Calculated properties

formula  symmetry  system  theory  remark  result
HfZrO4  Pc  F on O's site next to Y on Zr's site, polar orthorhombic phase, Hf and Zr in alternate (001) planes, charge +1, spin 1/2, on the O site with 1 Hf and 2 Zr at a mean 2.11 Å, about C1 symmetry, nucleus: Hf with 7 O at 2.04 to 2.22 Å, 2.17 Å from the atom with the most spin  r²SCAN on HSE06 geometries  a lower, rearranged state exists  spin-up minus spin-down electron count in the atom's Voronoi cell -0.016 electrons
HfO2  Pca21  F on O's site next to Y on Hf's site, charge -1, spin 1/2, on the O site with 3 Hf at a mean 2.10 Å, about C1 symmetry, nucleus: Y with 7 O at 2.14 to 2.91 Å and 1 F at 2.36 Å, part of the defect, 3.88 Å from the atom with the most spin  DD-PBE0 on HSE06 geometries  this charge is never the stable one; the electron may be partly the host's own  spin-up minus spin-down electron count in the atom's Voronoi cell 0.002 electrons
HfSiO4  I41/amd  B on Si's site next to Y on Hf's site, charge -1, spin 1/2, about Cs symmetry, nucleus: O with 1 B at 1.49 Å and 2 Hf at 2.21 to 2.45 Å, 2.04 Å from the atom with the most spin  r²SCAN on HSE06 geometries  -  spin-up minus spin-down electron count in the atom's Voronoi cell 0.464 electrons
cubic yttrium sesquioxide  -  Fe(Y) defect, charge +1, spin 2, on the Y site with 6 O at a mean 2.28 Å, about Ci symmetry, nucleus: Fe with 6 O at 1.94 to 2.26 Å, part of the defect and with the most spin  DD-PBE0 on HSE06 geometries  -  spin-up minus spin-down electron count in the atom's Voronoi cell 3.791 electrons
4H-SiC  P63mc  Mg on Si's site next to interstitial F, 4H polytype, charge +1, spin 1, on the quasi-cubic site of Si, about Cs symmetry, nucleus: C with 4 Si at 1.88 to 1.90 Å, 2.82 Å from the atom with the most spin, mean of 2 alike  r²SCAN on HSE06 geometries  -  spin-up minus spin-down electron count in the atom's Voronoi cell 0.060 electrons
α-aluminum(III) oxide  -  Ir(Al) defect, charge +2, spin 1, about C1 symmetry, nucleus: Ir with 6 O at 1.87 to 1.98 Å, part of the defect and with the most spin  DD-PBE0 on HSE06 geometries  -  spin-up minus spin-down electron count in the atom's Voronoi cell 1.272 electrons
zinc-blende gallium monoarsenide  -  nearest-neighbor V(Ga)–S(As) pair, charge 0, spin 1, about Cs symmetry, nucleus: Ga with 4 As at 2.44 to 2.47 Å, 2.44 Å from the atom with the most spin, mean of 2 alike  PBEsol on HSE06 geometries  the ground state is unsure  spin-up minus spin-down electron count in the atom's Voronoi cell 0.014 electrons
monoclinic gallium sesquioxide  -  W(Ga) defect, charge 0, spin 3/2, on the Ga site with 6 O at a mean 2.00 Å, about Cs symmetry, nucleus: W with 6 O at 2.07 to 2.14 Å, part of the defect and with the most spin  PBEsol on HSE06 geometries  -  spin-up minus spin-down electron count in the atom's Voronoi cell 1.975 electrons
diamond cubic elemental silicon  Fd-3m  nearest-neighbor Ni(i)–Ga(Si) pair, charge 0, spin 1/2, about Cs symmetry, nucleus: Si with 1 Ni at 2.31 Å and 4 Si at 2.35 to 2.46 Å, 2.31 Å from the atom with the most spin  PBEsol on HSE06 geometries  -  spin-up minus spin-down electron count in the atom's Voronoi cell 0.051 electrons
alpha-quartz silicon(IV) oxide  -  nearest-neighbor Ge(Si)–Ga(Si) pair, charge 0, spin 1/2, about C1 symmetry, nucleus: Si with 4 O at 1.59 to 1.62 Å, 3.52 Å from the atom with the most spin  DD-PBE0 on HSE06 geometries  HSE06, which gave the structure, may spread the hole too far  spin-up minus spin-down electron count in the atom's Voronoi cell 0.000 electrons
zinc-blende SiGe  -  Mn(Si) defect, an ordered alloy, charge -1, spin 2, about Cs symmetry, nucleus: Mn with 4 Ge at 2.46 to 2.52 Å, part of the defect and with the most spin  r²SCAN on HSE06 geometries  may be spin-contaminated  spin-up minus spin-down electron count in the atom's Voronoi cell 4.243 electrons
rutile SnO2  P42/mnm  Ta on Sn's site next to Zn on Sn's site, charge +1, spin 1, about C1 symmetry, nucleus: Sn with 6 O at 2.02 to 2.21 Å, 3.69 Å from the atom with the most spin  HSE  -  spin-up minus spin-down electron count in the atom's Voronoi cell -0.007 electrons; atomic s spin population ρs (PAW sphere) -0.003 electrons; Np↑ − Np↓ in the atom's PAW sphere -0.007 electrons; atomic d spin population ρd (PAW sphere) -0.003 electrons; f component of the site's PAW-sphere spin magnetisation 0.001 electrons
hexagonal lanthanum sesquioxide  -  Zn(La) defect, charge +2, spin 3/2, about C3v symmetry, nucleus: La with 7 O at 2.30 to 2.70 Å, 2.7 Å from the atom with the most spin, mean of 3 alike  DD-PBE0 on HSE06 geometries  a lower, rearranged state exists; the ground state is unsure  spin-up minus spin-down electron count in the atom's Voronoi cell 0.012 electrons
cubic gallium monophosphide  -  nearest-neighbor S(P)–O(P) pair, charge +1, spin 1/2, about Cs symmetry, nucleus: Ga with 2 P at 2.37 Å and 1 S at 2.46 Å, with the most spin  HSE  this charge is never the stable one  spin-up minus spin-down electron count in the atom's Voronoi cell 0.425 electrons; atomic s spin population ρs (PAW sphere) 0.166 electrons; Np↑ − Np↓ in the atom's PAW sphere 0.191 electrons; atomic d spin population ρd (PAW sphere) -0.002 electrons
diamond-cubic germanium  -  Ti(i) defect, at the measured lattice, charge +2, spin 1, about C3v symmetry, nucleus: Ge with 4 Ge at 2.43 to 2.52 Å and 1 Ti at 2.61 Å, 2.61 Å from the atom with the most spin  PBEsol on HSE06 geometries  -  spin-up minus spin-down electron count in the atom's Voronoi cell 0.053 electrons